Calculated properties

With DFT-PBE, we obtain for a Cu-on-Ni substitution in B2 GaNi in #221 (1 in every 16 substituted) a density of states within about 0.4 eV of the Fermi level of 0.454 states/eV per atom.